Calculations on fully lithiated graphite (LiC₆) with DFT (PBEsol) yield a calculated bandgap energy of 0.0 eV. Experiment gives it a band gap of 0 eV (a metal, no gap).
Calculations on zinc-blende aluminum monophosphide (F4̄3m, cubic) with DFT (PBE) yield a volume of 21 Å³/atom.